Compound, Symmetry, Case, Method, Remark, Result
LaRhSi₃, No. 107, "(100) face, 8.5-Å-thick slab", PBE, doubtful: it includes the strain energy of another functional's geometry, surface energy 1.1 J m⁻²
W₃MoO₁₂, No. 75, "vanadium incorporated on the W sublattice (site 1 of 3), 1 of 6 replaced", PBE, "doubtful: the moment doesn't fit the electron count, so bands are partly filled on this k-mesh", total magnetization of the cell 0.573 μ_B; maximum spin magnetic moment on a single atom 0.108 μ_B
Ag₂NiSn, No. 129, "(100) face, 8.4-Å-thick slab", MS2, -, vacuum work function 4.5 eV
thallium(I) oxide, No. 166, "2D form, 4 layers thick", r2SCAN+D4, -, E_vac − E_CBM 3.8 eV
CrP, -, "(100) film, about 8 Å thick, with Sb for the outermost P", PBEsol, doubtful, vacuum work function 4.5 eV
NbWSSe3, P3m1, -, GFN1-xTB (tight binding), doubtful: it relaxed to a cell whose proportions differ from the given one's by over 8%, DOS near E_F (about ±0.4 eV) 0.550 states/eV per atom
Mg₃ZnO₄, No. 221, "Li incorporated on the Zn sublattice (LiZn), 1 of 8 replaced", PBEsol, -, "unit cell dimension a 4.218 Å; doped-site bond distance d_avg, averaged over the 6 nearest neighbours 2.151 Å; relative change in volume per atom -0.668 %"
Ge₂BiSbTe₄Se, No. 8, -, LDA, -, enthalpy of formation -0.1 eV atom⁻¹
InGa₅Se₆, No. 8, "2D form, 1-layer", PBE+D3(BJ), -, ionization potential (IP) 5.8 eV
PtCoO2, R-3m, -, LDA+U, doubtful, DOS near E_F (about ±0.2 eV) 0.138 states/eV per atom
Sn₂Ge₂TeSe₃, -, 2D form, PBE, -, mean nearest-neighbor separation 2.666 Å; height difference Δz between the highest and lowest atoms 2.771 Å; unit cell dimension a 8.307 Å; b-axis length 9.324 Å; average bond length from Se to its 3 closest atoms 2.708 Å; average bond length from Te to its 3 closest atoms 2.908 Å
In3AlPAs3, P3m1, "Sn substituting for In (site 3 of 3), 1 in 12", WC, -, calculated HOMO-LUMO energy gap ΔE_HL 0.000 eV
4H-germanium, -, "neutral vacancy (VGe) (site 1 of 2), simulation box of 32 atoms", PBE, -, average nearest-neighbor outward relaxation at the defect site -0.223 Å; maximum displacement of a host atom from its unrelaxed position 0.369 Å
Pb₂SeTe, No. 166, "(112̄0) face, 8.9-Å-thick slab", PBEsol, -, mean nearest-neighbor separation 2.899 Å; extent of the slab's atomic coordinates along the surface normal 6.899 Å; minimum distance between any two atoms 2.852 Å
germanium telluride, -, "(112̄0)-oriented slab, around 8 angstroms thick, outermost germanium swapped out for tin", PBE, -, ionization potential (IP) 4.0 eV
fluorite-type PtSn₂, -, "(111) face, 11.3-Å-thick slab", PBE, -, surface energy 0.5 J m⁻²